Simulation summary

detailed balance with unit sticking on optB88-vdW//rev-vdW-DF2 predicts that adsorbed WO2Cl on W(110) (remark: the same calculation in rev-vdW-DF2 missed its lab check on binding energies) has a log10(k_des/s⁻¹) at 200 °C of -36.8, a log10(k_des/s⁻¹) at 300 °C of -27.2 and a log10(k_des/s⁻¹) at 400 °C of -20.4.
detailed balance with unit sticking on optB88-vdW//rev-vdW-DF2 predicts that adsorbed Ir(CH2CHCH2)(CO)3 on Ir(211) (remark: the same calculation in rev-vdW-DF2 missed its lab check on binding energies; some starts fell apart, so it may be short-lived) has a log10(k_des/s⁻¹) at 200 °C of -20.8, a log10(k_des/s⁻¹) at 300 °C of -13.7 and a log10(k_des/s⁻¹) at 400 °C of -8.7.
detailed balance with unit sticking on RPBE//rev-vdW-DF2 gives NO adsorbed on Ni-terminated δ-Ni2Si(100) (axes b < a < c) (remark: the same calculation in rev-vdW-DF2 missed its lab check on binding energies) a log10(k_des/s⁻¹) at 200 °C of -2.3, a log10(k_des/s⁻¹) at 300 °C of 0.8 and a log10(k_des/s⁻¹) at 400 °C of 3.0.
detailed balance with unit sticking on r2SCAN+rVV10//rev-vdW-DF2 predicts that surface-bound SiBr2Cl2 on (210)-oriented TiSi (silicon termination, axial lengths b < c < a) (remark: the same calculation in rev-vdW-DF2 missed its lab check on binding energies) has a log10(k_des/s⁻¹) at 200 °C of 9.9, a log10(k_des/s⁻¹) at 300 °C of 11.1 and a log10(k_des/s⁻¹) at 400 °C of 11.8.
detailed balance with unit sticking on RPBE//rev-vdW-DF2 predicts that the O2 adsorbate on the Al/Ir-terminated IrAl(110) facet (remark: the same calculation in rev-vdW-DF2 missed its lab check on binding energies; some starts fell apart, so it may be short-lived) has a log10(k_des/s⁻¹) at 200 °C of 11.5, a log10(k_des/s⁻¹) at 300 °C of 12.3 and a log10(k_des/s⁻¹) at 400 °C of 12.9.
detailed balance with unit sticking on rev-vdW-DF2 predicts that the CO2 adsorbate on the Hf/N-terminated HfN(100) facet (remark: this method missed its lab check on binding energies; the program warned about an electronic state) has a log10(k_des/s⁻¹) at 200 °C of -1.7, a log10(k_des/s⁻¹) at 300 °C of 1.4 and a log10(k_des/s⁻¹) at 400 °C of 3.5.
detailed balance with unit sticking on r2SCAN+rVV10//rev-vdW-DF2 predicts that adsorbed MoI3 on Mo(111) (remark: the same calculation in rev-vdW-DF2 missed its lab check on binding energies) has a log10(k_des/s⁻¹) at 200 °C of -74.5, a log10(k_des/s⁻¹) at 300 °C of -58.3 and a log10(k_des/s⁻¹) at 400 °C of -47.0.
detailed balance with unit sticking on optB88-vdW//rev-vdW-DF2 predicts that Al(N(CH3)2)F2 on the Al/Rh-terminated RhAl(110) surface (remark: the same calculation in rev-vdW-DF2 missed its lab check on binding energies) has a log10(k_des/s⁻¹) at 200 °C of -7.7, a log10(k_des/s⁻¹) at 300 °C of -3.2 and a log10(k_des/s⁻¹) at 400 °C of 0.0.
detailed balance with unit sticking on RPBE//rev-vdW-DF2 gives the PH3 adsorbate on the Co/Si-terminated CoSi2(110) facet (remark: the same calculation in rev-vdW-DF2 missed its lab check on binding energies) a log10(k_des/s⁻¹) at 200 °C of 7.1, a log10(k_des/s⁻¹) at 300 °C of 8.5 and a log10(k_des/s⁻¹) at 400 °C of 9.5.
detailed balance with unit sticking on r2SCAN+rVV10//rev-vdW-DF2 predicts that CH3CHNCH3 adsorbed on Sc/Si-terminated ScSi(010) (axes c < a < b) (remark: the same calculation in rev-vdW-DF2 missed its lab check on binding energies; the program warned about an electronic state) has a log10(k_des/s⁻¹) at 200 °C of -0.2, a log10(k_des/s⁻¹) at 300 °C of 2.9 and a log10(k_des/s⁻¹) at 400 °C of 5.0.
detailed balance with unit sticking on r2SCAN+rVV10//rev-vdW-DF2 gives adsorbed CF4 on Co(0001) (remark: the same calculation in rev-vdW-DF2 missed its lab check on binding energies) a log10(k_des/s⁻¹) at 200 °C of 12.8, a log10(k_des/s⁻¹) at 300 °C of 13.0 and a log10(k_des/s⁻¹) at 400 °C of 13.1.
detailed balance with unit sticking on optB88-vdW//rev-vdW-DF2 predicts that I2 on tetragonal MoSi2(112) with Si termination (remark: the same calculation in rev-vdW-DF2 missed its lab check on binding energies) has a log10(k_des/s⁻¹) at 200 °C of 2.2, a log10(k_des/s⁻¹) at 300 °C of 4.5 and a log10(k_des/s⁻¹) at 400 °C of 6.0.
detailed balance with unit sticking on rev-vdW-DF2 gives Al(N(CH3)2)2(EtCp) adsorbed on Al/Co-terminated CoAl(110) (remark: this method missed its lab check on binding energies) a log10(k_des/s⁻¹) at 200 °C of -14.5, a log10(k_des/s⁻¹) at 300 °C of -8.2 and a log10(k_des/s⁻¹) at 400 °C of -3.8.
detailed balance with unit sticking on r2SCAN+rVV10//rev-vdW-DF2 gives cyclo[CH2CH2CH2CH2CH2CH2CHCH]* on Rh(211) (remark: the same calculation in rev-vdW-DF2 missed its lab check on binding energies; the slab's lower magnetic state isn't used) a log10(k_des/s⁻¹) at 200 °C of -7.8, a log10(k_des/s⁻¹) at 300 °C of -3.4 and a log10(k_des/s⁻¹) at 400 °C of -0.3.
detailed balance with unit sticking on r2SCAN+rVV10//rev-vdW-DF2 predicts that SiBr2Cl2 adsorbed on Si-terminated HfSi(210) (axes b < c < a) (remark: the same calculation in rev-vdW-DF2 missed its lab check on binding energies) has a log10(k_des/s⁻¹) at 200 °C of 8.5, a log10(k_des/s⁻¹) at 300 °C of 9.9 and a log10(k_des/s⁻¹) at 400 °C of 10.8.
detailed balance with unit sticking on r2SCAN+rVV10//rev-vdW-DF2 predicts that WF5 on tetragonal WSi2(112) with Si termination (remark: the same calculation in rev-vdW-DF2 missed its lab check on binding energies; some starts fell apart, so it may be short-lived) has a log10(k_des/s⁻¹) at 200 °C of -9.2, a log10(k_des/s⁻¹) at 300 °C of -4.4 and a log10(k_des/s⁻¹) at 400 °C of -1.0.
detailed balance with unit sticking on optB88-vdW//rev-vdW-DF2 predicts that NO/NbSi2(10-12) (Si-terminated) (remark: the same calculation in rev-vdW-DF2 missed its lab check on binding energies; the surface itself rearranges; some starts fell apart, so it may be short-lived) has a log10(k_des/s⁻¹) at 200 °C of -13.1, a log10(k_des/s⁻¹) at 300 °C of -7.9 and a log10(k_des/s⁻¹) at 400 °C of -4.2.
detailed balance with unit sticking on optB88-vdW//rev-vdW-DF2 predicts that atomic F adsorbed on Ru(0001) (remark: the same calculation in rev-vdW-DF2 missed its lab check on binding energies) has a log10(k_des/s⁻¹) at 200 °C of -30.5, a log10(k_des/s⁻¹) at 300 °C of -22.7 and a log10(k_des/s⁻¹) at 400 °C of -17.2.
detailed balance with unit sticking on optB88-vdW//rev-vdW-DF2 gives CO2/θ-CuAl2(001) (Al-terminated) (remark: the same calculation in rev-vdW-DF2 missed its lab check on binding energies) a log10(k_des/s⁻¹) at 200 °C of 0.1, a log10(k_des/s⁻¹) at 300 °C of 2.9 and a log10(k_des/s⁻¹) at 400 °C of 4.9.
detailed balance with unit sticking on RPBE//rev-vdW-DF2 predicts that the SiF2 adsorbate on the Co/Si-terminated CoSi(100) facet (remark: the same calculation in rev-vdW-DF2 missed its lab check on binding energies) has a log10(k_des/s⁻¹) at 200 °C of -1.0, a log10(k_des/s⁻¹) at 300 °C of 1.9 and a log10(k_des/s⁻¹) at 400 °C of 4.0.
detailed balance with unit sticking on r2SCAN+rVV10//rev-vdW-DF2 predicts that surface-bound CH3CHCH2 on IrSi (011) in the b < a < c axis setting, Si-terminated (remark: the same calculation in rev-vdW-DF2 missed its lab check on binding energies) has a log10(k_des/s⁻¹) at 200 °C of 3.3, a log10(k_des/s⁻¹) at 300 °C of 5.9 and a log10(k_des/s⁻¹) at 400 °C of 7.6.
detailed balance with unit sticking on optB88-vdW//rev-vdW-DF2 predicts that MoCl3(ads) on β-Mo2N(001) (Mo/N-term.) (remark: the same calculation in rev-vdW-DF2 missed its lab check on binding energies; some starts fell apart, so it may be short-lived) has a log10(k_des/s⁻¹) at 200 °C of -36.8, a log10(k_des/s⁻¹) at 300 °C of -27.2 and a log10(k_des/s⁻¹) at 400 °C of -20.5.
detailed balance with unit sticking on r2SCAN+rVV10//rev-vdW-DF2 predicts that CH4/Al3Ti(110) (Al-terminated) (remark: the same calculation in rev-vdW-DF2 missed its lab check on binding energies) has a log10(k_des/s⁻¹) at 200 °C of 11.5, a log10(k_des/s⁻¹) at 300 °C of 11.6 and a log10(k_des/s⁻¹) at 400 °C of 11.6.
detailed balance with unit sticking on RPBE//rev-vdW-DF2 predicts that CH3C(O)NCH2 adsorbed on Ni(111) (remark: the same calculation in rev-vdW-DF2 missed its lab check on binding energies) has a log10(k_des/s⁻¹) at 200 °C of 10.5, a log10(k_des/s⁻¹) at 300 °C of 11.9 and a log10(k_des/s⁻¹) at 400 °C of 12.9.
detailed balance with unit sticking on optB88-vdW//rev-vdW-DF2 predicts that adsorbed SiI2 on Cu(111) (remark: the same calculation in rev-vdW-DF2 missed its lab check on binding energies; some starts fell apart, so it may be short-lived) has a log10(k_des/s⁻¹) at 200 °C of -5.9, a log10(k_des/s⁻¹) at 300 °C of -2.0 and a log10(k_des/s⁻¹) at 400 °C of 0.8.
detailed balance with unit sticking on RPBE//rev-vdW-DF2 gives NH3 adsorbed on Al-terminated γ-TiAl(110) (remark: the same calculation in rev-vdW-DF2 missed its lab check on binding energies) a log10(k_des/s⁻¹) at 200 °C of 9.8, a log10(k_des/s⁻¹) at 300 °C of 10.7 and a log10(k_des/s⁻¹) at 400 °C of 11.2.
detailed balance with unit sticking on r2SCAN+rVV10//rev-vdW-DF2 predicts that SiHCl3 adsorbed on Si-terminated MnP-type RhSi(011) (axes b < a < c) (remark: the same calculation in rev-vdW-DF2 missed its lab check on binding energies) has a log10(k_des/s⁻¹) at 200 °C of 10.5, a log10(k_des/s⁻¹) at 300 °C of 11.4 and a log10(k_des/s⁻¹) at 400 °C of 11.9.
detailed balance with unit sticking on optB88-vdW//rev-vdW-DF2 predicts that the NH2CH2CH2NH2 adsorbate on the Al/Ni-terminated NiAl(110) facet (remark: the same calculation in rev-vdW-DF2 missed its lab check on binding energies) has a log10(k_des/s⁻¹) at 200 °C of 2.4, a log10(k_des/s⁻¹) at 300 °C of 5.1 and a log10(k_des/s⁻¹) at 400 °C of 7.0.
detailed balance with unit sticking on optB88-vdW//rev-vdW-DF2 predicts that adsorbed Al(N(CH3)2)2Br on the Al–Sc-terminated (111) surface of Al3Sc (remark: the same calculation in rev-vdW-DF2 missed its lab check on binding energies) has a log10(k_des/s⁻¹) at 200 °C of -3.5, a log10(k_des/s⁻¹) at 300 °C of 0.5 and a log10(k_des/s⁻¹) at 400 °C of 3.3.
detailed balance with unit sticking on optB88-vdW//rev-vdW-DF2 gives Si2Cl6/Mo5Si3(110) (Si-terminated) (remark: the same calculation in rev-vdW-DF2 missed its lab check on binding energies) a log10(k_des/s⁻¹) at 200 °C of 10.2, a log10(k_des/s⁻¹) at 300 °C of 11.3 and a log10(k_des/s⁻¹) at 400 °C of 12.0.
detailed balance with unit sticking on rev-vdW-DF2 predicts that adsorbed Cl atom on TiN(100) with mixed N–Ti termination (remark: this method missed its lab check on binding energies) has a log10(k_des/s⁻¹) at 200 °C of -27.7, a log10(k_des/s⁻¹) at 300 °C of -20.4 and a log10(k_des/s⁻¹) at 400 °C of -15.3.
detailed balance with unit sticking on rev-vdW-DF2 gives Ni(iPr-amd)2 adsorbed on Ni/Si-terminated NiSi(111) (iPr-amd: N,N'-diisopropylacetamidinate) (remark: this method missed its lab check on binding energies) a log10(k_des/s⁻¹) at 200 °C of -15.7, a log10(k_des/s⁻¹) at 300 °C of -9.2 and a log10(k_des/s⁻¹) at 400 °C of -4.6.